Calculated properties

| Crystal | Case | Theory | Remark | log10 of the reverse reaction rate per site in s⁻¹ at unit coverages and 300 °C |
|---|---|---|---|---|
| the reaction CCHC* → CHC* + C* on Rh(211) precovered with 19.7 O per nm² | 1.07 nm² cell | harmonic transition-state theory on optB88-vdW//rev-vdW-DF2 | the same calculation in rev-vdW-DF2 missed its lab check on clean surfaces' barriers; the surface itself rearranges; the layer rearranges into a higher form than its reference, and a lower one may exist; an adsorbed state may be short-lived; may include a further rebuilding of the surface | 0.5 |